{"compound": "initially unpassivated InP(110) with iodine adsorbed to an areal density of 10.9 atoms/nm²", "system": "1.47 nm^2 surface supercell", "method": "r2SCAN+rVV10", "remark": "a rebuilt layer, which a real surface needn't reach", "mean Bader charge (added I bonded to 2 In) [e]": -0.42, "mean I-In bond length (added I bonded to 2 In) [Å]": 2.958}
{"compound": "amorphous ternary oxide containing indium and zinc in a mole ratio of 1 to 1", "system": "O atom (bonded to 3 In; 2.56 Å from the defect) at interstitial H (charge -1; as a hydroxyl; nearest metals Zn at 2.5 Å, In at 2.6 Å, In at 2.8 Å, Zn at 2.8 Å and In at 3.5 Å)", "method": "LAK on r2SCAN geometries", "remark": "such values missed their lab check; a learned potential made the glass; it may ionize in a larger cell; metals trap two of the electrons, and in HSE06 such forms are almost never as stable as charge +1; includes a lasting rearrangement of the glass", "quadrupole coupling C_Q of ¹⁷O [MHz]": 5.54}
{"compound": "monoclinic HfO2(001)/amorphous SiO2 stack", "system": "Hf atom (bonded to 6 O at 2.00 to 2.18 Å; 2.3 Å from the defect's centre; 1.1 Å into the monoclinic HfO2 from the interface) at an O vacancy (charge +2; 0.6 Å into the amorphous SiO2 from the interface) in a stack", "method": "HSE06", "remark": "one small model of the interface; atoms move off their sites", "intrinsic-atomic-orbital (IAO) charge of Hf (ground state) [e]": 1.60}
{"compound": "uncovered (110) surface of TiO2 with the rutile structure", "system": "ordered monolayer of the sulfonic acid C6H6O3S (R-SO3H → RSO3* + H*, R = phenyl, H* on a surface anion)", "method": "optB88-vdW on rev-vdW-DF2 geometries", "remark": "this kind of calculation missed its lab check; sensitive to the slab's thickness; at one density or more, not every molecule is bonded to the surface; at one density or more, protons moved, so the layer isn't quite the equation's product", "packing density with the lowest energy per molecule (out of 2.61, 3.49 and 5.23) [molecules/nm²]": 2.61}